[RPBE//rev-vdW-DF2] adsorbed H2 on NiAl(110) (mixed Al/Ni termination, N(CH3)2 precoverage 4.3 nm⁻²), 0.94 nm² surface supercell (remark: the same calculation in rev-vdW-DF2 missed its lab check on clean surfaces): ΔE_ads (negative for stable adsorption) = 0.02 eV, shift in adsorption energy vs. the clean surface (positive if weaker) = 0.01 eV
[r²SCAN+rVV10] β-Si3N4(0001) with 6.0 NH2/nm² and 6.0 NH/nm², band of the antisymmetric C-H stretch of CH2 bonded to C and Ru (2 modes per cell) at the reacting site after the step Ru(dmbd)(CO)3 → Ru(dmbd)(CO)2* + CO (dmbd = 2,3-dimethylbutadiene), 1.5 nm² supercell (remark: not checked against measurements; the product may have lower forms): surface-normal component of the infrared intensity per cell = 4.0 km/mol
[HSE06 on r²SCAN geometries] amorphous In-Zn oxide (In:Zn = 1:2), O atom (bonded to 3 In and 1 Zn at 2.02 to 2.30 Å), defect-free, quenched sample 3 (remark: such values missed their lab check; a learned potential made the glass): oxygen-17 quadrupolar coupling C_Q = 3.13 MHz
[r2SCAN meta-GGA] C on O's site near the interface of amorphous SiO2 on β-Ga2O3(-201), β-Ga2O3, 3.2 Å from interface 1 (remark: one site in one model; a metastable level in HSE06; includes a wider rearrangement of the stack; the same calculation in HSE06 missed its lab check): ε(+3/+2) − E_VBM(β-Ga2O3) = 1.05 eV, ε(+2/+1) − E_VBM(β-Ga2O3) = 2.27 eV
[r2SCAN meta-GGA] wurtzite ZnO (P63mc), Al on Zn's site next to a vacancy of Zn, charge -1, C1 symmetry, local vibrational mode: the 2nd highest of 7 found about its light atoms, mainly a stretch of O-Al (remark: the defect has a further local mode, which wasn't calculated): modal KE fraction (O neighbour, 1.79 Å from defect Al) = 0.43, fractional contribution of the defect's aluminum atom to the kinetic energy of the mode = 0.36, kinetic energy distribution (KED) fraction for the more strongly contributing of 2 O atoms located 1.80 Å from the defect Al = 0.07, mode kinetic energy fraction on O at 1.80 Å from the defect Al atom (lower value of 2 such neighbors) = 0.04, angle of the mode eigenvector to the crystallographic c axis at the defect's aluminum atom = 57 degrees
[HSE06 on r²SCAN geometries] amorphous oxide of In and Ga in the atomic ratio 1:2, O atom (bonded to 1 In and 1 Ga at 1.77 to 2.01 Å), pristine structure from quench run 4 (remark: such values missed their lab check; a learned potential made the glass): oxygen-17 quadrupolar coupling C_Q = -6.54 MHz
[rev-vdW-DF2] Ir_2 supported on Si(100)(2×1)-Cl, two Cl per dimer (one on each dimer atom), minimum-energy geometry found, adsorbate–surface reaction allowed (remark: the same calculation in r2SCAN+rVV10 missed its lab check; an atom lies within the surface; the lowest form lies wholly beneath the top layer; it reacts with the surface, and a lower structure may well be missing): Eb/n relative to isolated adatoms (positive = attractive) = 0.75 eV, energy per atom relative to the bulk metal = 0.92 eV
[r²SCAN+rVV10] lone V atom on a substrate-free pristine 1T-PtSe2 single layer (remark: this method missed its lab check; at its deepest site the atom has taken the place of one Pt, which it pushed off): E_ads at the most favorable site, referenced to the isolated atom, positive for binding = 4.31 eV, relative energy of the deepest site (zero: V atom in its bulk) = 0.60 eV
[ωB97M-V/SMD//B3LYP-D4] the first transition state in the aqueous cleavage of the Si-O bond of Si(OH)3-OAs(OH)2 (a cluster model of arsenic-doped oxide) by H2PO4⁻, 3 further explicit waters, etchant at 1 mol/L, associative path; at this point: Si-O forms: bond order (Wiberg) of the Si–O linkage to the departing fragment = 0.66, IAO charge on the central Si atom = 1.86 e, IAO atomic charge on the departing O atom = -0.94 e, Wiberg bond order of the Si–O bond being formed = 0.31
[r²SCAN ΔSCF on HSE06 geometries] amorphous HfO2 on an amorphous In3GaZn2O8 substrate, Hf atom (bonded to 7 O at 2.05 to 2.52 Å; 4.7 Å from the defect's centre; 0.7 Å into the amorphous HfO2 from the interface) at an O vacancy with added H (charge +3; 1.1 Å into the amorphous In3GaZn2O8 from the interface) in a stack (remark: atoms' shifts narrowly missed their lab check; one small model of the interface; includes a wider rearrangement of the stack; atoms move off their sites; the passivant doesn't stay bonded at the defect; the frozen core made Hf's shifts 21% too large in test molecules): Hf 4f core-level shift (CLS) referenced to the same atom in the defect-free cell = 0.59 eV
[r²SCAN+rVV10//rev-vdW-DF2] reaction Si3H8* → SiH3SiH2* + SiH3* on Si-terminated NbSi2(10-12) precovered with 3.9 N(CH3)2 per nm², 1.53 nm² surface supercell (remark: the same calculation in rev-vdW-DF2 missed its lab check on clean surfaces' barriers; the surface itself rearranges; the layer rearranges into a higher form than its reference, and a lower one may exist; only an estimate, as no saddle converged; it binds differently on the clean surface; the clean surface's value is doubtful): change in apparent activation energy relative to the clean surface, both measured from the gas phase = 1.65 eV
[r2SCAN meta-GGA] amorphous In-Zn oxide (In:Zn = 2:1), O atom (bonded to 3 In; 3.87 Å from the defect) at interstitial H (charge -1; as H on metal; nearest metals In at 1.8 Å, In at 1.9 Å, In at 3.0 Å, In at 3.4 Å and Zn at 3.7 Å) (remark: not checked against measurements; a learned potential made the glass; usually not the lowest form at this charge; includes a lasting rearrangement of the glass; without the cell's charged background, about 0.2 eV higher per unit of positive charge; with the core hole its sign may differ): initial-state O 1s core-level binding energy shift relative to the O average in the defect-free film = -0.68 eV, initial-state O 1s core-level binding energy shift relative to the same atom in the defect-free structure = 0.15 eV
[r²SCAN+rVV10] (110)-oriented ZnF2 surface, reaction Zn* + F* + CF3COOH(g) → Zn(CF3COO)* + HF(g) at a top Zn atom (originally bonded to 5 F), surface unit cell of 1.65 nm² (remark: not checked against measurements): reaction energy of the ligand's uptake = -0.65 eV
[r²SCAN ΔSCF on HSE06 geometries] amorphous ZrO2 on an amorphous SiO2 substrate, O atom (bonded to 3 Zr at 2.06 to 2.13 Å; 2.6 Å from the defect's centre; 2.1 Å into the amorphous ZrO2 from the interface) at interstitial H (charge -1; 0.4 Å into the amorphous SiO2 from the interface) in a stack (remark: atoms' shifts narrowly missed their lab check; one small model of the interface; includes a wider rearrangement of the stack): O 1s core-level shift (CLS) referenced to the same atom in the defect-free cell = -0.08 eV
[HSE06 on r²SCAN geometries] reconstructed amorphous SiO2 surface with free OH, with 4.1 HCl/nm² added, recoil ejection of SiCl2 from the surface, outward momentum normal to the surface imparted to the entire SiCl2 moiety, attached via 2 Si–O bonds with its Si lying 1.29 Å beneath the topmost atom, 1.45 nm² simulation cell, 0 K (remark: not checked against measurements; a learned potential made the glass): neutral SiCl2 removal energy at frozen geometry = 10.02 eV
[r2SCAN meta-GGA] amorphous oxide of In and Zn in the atomic ratio 5:1, In atom (with a share of the trapped electrons; neighbours O at 2.05, 2.06 and 2.19 Å; nearest metal In at 2.82 Å; 2.88 Å from the defect) at an O vacancy holding one H (charge -1; as H on metal; the missing O was bonded to 3 In; nearest metals In at 1.7 Å, In at 2.0 Å, In at 2.3 Å, In at 2.9 Å and Zn at 3.4 Å) (remark: such values missed their lab check, which had only other elements; a learned potential made the glass; the structure isn't a minimum in HSE06; it may ionize in a larger cell; metals trap two of the electrons, and in HSE06 such forms are almost never as stable as charge +1; the sign means little, as η is near 1): ¹¹⁵In nuclear quadrupole coupling constant (C_Q) = 297 MHz, asymmetry ηQ of the quadrupole coupling tensor = 0.93
[r²SCAN+rVV10] La2O3(0001) (hexagonal, hydroxylated, 10.0 OH/nm²), surface O atom (bonded to H and 3 La; 0.3 Å below the adsorbate-free surface's top heavy atom; one of 2 alike) beside reacted SiCl4 (split into Cl3Si (on O) and Cl (on La)), adsorbate coverage of 0.83 per nm² (remark: one of several forms of this termination; the surface is metastable, as it has a lower form; other products may be lower): bonded O–H distance = 0.96 Å, length of the shortest oxygen–lanthanum bond = 2.48 Å, longest O–La bond = 2.75 Å
[PBE0-D3(BJ)/SMD//B3LYP-D4] aqueous oxidation of the Si-H bond of Si-H on the dimer of a nine-atom cage cut from Si(100) and capped with H (a cluster model of silicon) by ClO⁻, 3 additional explicit water molecules, 1 M etchant, stepwise oxidation (remark: this method missed its lab check; only the oxidant's O transfer was searched, and its Cl transfer may be much faster): Gibbs free energy barrier at 25 °C (largest rise from the reactants or any preceding minimum) = 70.2 kJ mol⁻¹, log10 of the pseudo-first-order Eyring rate constant per bond in s⁻¹ at 25 °C and 1 mol/L etchant = 0.5
[LAK on r²SCAN geometries] amorphous In-Ga-Zn oxide (In:Ga:Zn = 1:4:1), O atom (bonded to 3 Ga; 3.54 Å from the defect) at an O vacancy (charge 0; the missing O was bonded to 3 Ga; nearest metals Ga at 1.2 Å, Ga at 1.7 Å, Ga at 3.0 Å, Zn at 3.1 Å and Ga at 3.5 Å) (remark: such values missed their lab check; a learned potential made the glass): oxygen-17 quadrupolar coupling C_Q = 4.91 MHz
[r2SCAN meta-GGA] extra O atom at an interstitial site near the amorphous HfO2/amorphous InGaZnO4 interface, 1.1 Å into the amorphous HfO2 from interface 2, bonded to 1 Hf + 1 O + 1 Zn at charge +2, bonded to 3 Hf at charge -2, Fermi level at the VBM of amorphous InGaZnO4, against O2 molecules (remark: one site in one model; not checked against measurements): formation energy of the defect with charge q = 0 = 0.87 eV, formation energy of the defect with charge q = -1 = 2.69 eV, formation energy of the defect with charge q = -2 = 3.75 eV
[G0W0@ωB97X-D3(BJ)//ωB97X-D3(BJ)] gaseous Ti(SiH3)(OMe)3, name: trimethoxo(silyl)titanium (remark: not checked against measurements): ionisation energy of occupied level 7, counted from the highest, degenerate levels grouped = 15.5 eV, ionisation energy of occupied level 8, counted from the highest, degenerate levels grouped = 15.6 eV, ionisation energy of occupied level 9, counted from the highest, degenerate levels grouped = 15.7 eV, ionisation energy of occupied level 10, counted from the highest, degenerate levels grouped = 16.8 eV, ionisation energy of occupied level 11, counted from the highest, degenerate levels grouped = 22.1 eV, ionisation energy of occupied level 12, counted from the highest, degenerate levels grouped = 30.3 eV
[r²SCAN on HSE06 geometries] ferroelectric orthorhombic hafnium dioxide, C–Ti defect pair (C_O–Ti_Hf), charge -1, spin 1/2, on the O site with 3 Hf at a mean 2.10 Å, about C1 symmetry, nucleus: Ti with 1 C at 1.89 Å and 6 O at 2.07 to 2.38 Å, part of the defect, 1.89 Å from the atom with the most spin (remark: transition-metal guests' couplings missed their lab check; this charge is never the stable one; the electron may be partly the host's own; the orbital term is left out, and may be large; in a test radical the isotropic part was over 25% off the all-electron value): ⁴⁷Ti anisotropic hyperfine coupling b (A∥ = a + 2b) = 2.26 MHz
[ωB97M-V/SMD//B3LYP-D4] wet-etch step in which H3PO4 cleaves the Si-O bond of Si(CH2NH2)(OH)2-OSiH3, a cluster representing a low-κ film or a silane monolayer, in aqueous solution, extra explicit waters: 3, etchant: 1 M, mechanism: associative (remark: this method missed its lab check): Gibbs free energy barrier at 25 °C (largest rise from the reactants or any preceding minimum) = 49.8 kJ mol⁻¹, log10 of the pseudo-first-order Eyring rate constant per bond in s⁻¹ at 25 °C and 1 mol/L etchant = 4.1
[HSE06 on r²SCAN geometries] amorphous oxide of In and Ga in the atomic ratio 1:1, O atom (bonded to 3 In and 1 Ga; 2.90 Å from the defect) at interstitial H (charge +1; as a hydroxyl; nearest metals Ga at 2.3 Å, Ga at 2.4 Å, Ga at 2.7 Å, Ga at 2.8 Å and In at 2.9 Å) (remark: such values missed their lab check; a learned potential made the glass): oxygen-17 quadrupolar coupling C_Q = -1.91 MHz
[BEEF-vdW on rescaled rev-vdW-DF2 geometries] substitutional Ru at the Ti site 0.4 Å below the Si/Ti-terminated TiSi(210) surface, a > c > b (remark: the same calculation in rev-vdW-DF2 missed its lab check on pure metals): substitution energy E_sub (Ru on the Ti site, elemental solid reference states) = 0.23 eV, segregation energy relative to the equivalent site 5.1 Å below the surface (negative if this site is favored) = -1.01 eV
[HSE06 on r²SCAN geometries] amorphous Ga-Zn oxide (Ga:Zn = 2:1), O atom (bonded to 2 Ga and 1 Zn; 3.64 Å from the defect) at an O vacancy holding two H (charge 0; as two H on metals; the missing O was bonded to 2 Ga and 1 Zn; nearest metals Ga at 1.7 Å, Zn at 1.8 Å, Ga at 2.1 Å, Ga at 3.0 Å and Ga at 3.3 Å) (remark: such values missed their lab check; a learned potential made the glass): oxygen-17 quadrupolar coupling C_Q = 5.17 MHz
[HISS] interstitial O atom near the interface of a SiO2 layer on Si(111), 0.6 Å into Si from interface 1, q=0 bonding 2 Si, q=-2 bonding 2 Si, EF at VBM(Si), O2 molecule reservoir (remark: one site in one model; its depth differs with its charge; not checked against measurements): formation energy of the defect with charge q = -2 = 1.59 eV
[ωB97X-D3(BJ)] the transition state of the gas-phase silylation VCl4 + Si2Cl6 → V(SiCl3)Cl3 + SiCl4, doublet path: abs(ν_imag) = 168 cm⁻¹, additional inter-reactant V–Si bond distance = 3.14 Å, bond order (Mayer) of the additional V···Si bonding interaction between the reactants = 0.20, additional inter-reactant V–Cl bond distance = 2.61 Å, bond order (Mayer) of the additional V···Cl bonding interaction between the reactants = 0.37, Hirshfeld group charge Q of the atoms originating from the first reactant = -0.09 e
[r²SCAN+rVV10] amorphous Ta3N5, reaction Ta-N + NH3 → Ta-NH2 + H-N of one molecule with one Ta-N bond, at one 2.06 Å bond picked as typical, with the attacked Ta bonded to 5 N, and the leaving N to 4 Ta at angles of 100°, 112° and 134° to the bond (remark: this method missed its lab check on reaction energies; a learned potential made the glass; other bonds change too; the search is unsure in glasses with a metal; the attacked bond doesn't fully break): free energy change of the reaction at 25 °C with every gaseous species at 1 bar = 2.06 eV, free energy change of the reaction at 400 °C with every gaseous species at 1 bar = 2.73 eV, free energy change of the reaction at 900 °C with every gaseous species at 1 bar = 3.59 eV
[r2SCAN meta-GGA] a-InGaZnO (In:Ga:Zn = 4:1:1), O atom (bonded to 3 In; 2.15 Å from the defect) at interstitial H (charge -1; as a hydroxyl; nearest metals In at 2.6 Å, In at 2.7 Å, In at 2.8 Å, Zn at 3.2 Å and In at 3.2 Å) (remark: such values missed their lab check; a learned potential made the glass; it may ionize in a larger cell; metals trap two of the electrons, and in HSE06 such forms are almost never as stable as charge +1): oxygen-17 quadrupolar coupling C_Q = 3.08 MHz, asymmetry ηQ of the quadrupole coupling tensor = 0.78
[HSE06 hybrid DFT] Ti on Ga's site with added H near the interface of amorphous Al2O3 on β-Ga2O3(-201), 2.3 Å into the β-Ga2O3 from interface 1 (remark: one site in one model; its depth differs with its charge): total spin magnetization in charge state +1 = 1 μB, peak single-atom spin from Hirshfeld population analysis, on Ti, in the +1 charge state = 0.87 μB
[r2SCAN meta-GGA] cubic cadmium(II) telluride (CdTe) (F-43m, cubic), (100) biaxial tension, equal in-plane strains, zero out-of-plane normal stress: smallest elastic wave modulus when biaxially strained by 16% = 5.4 GPa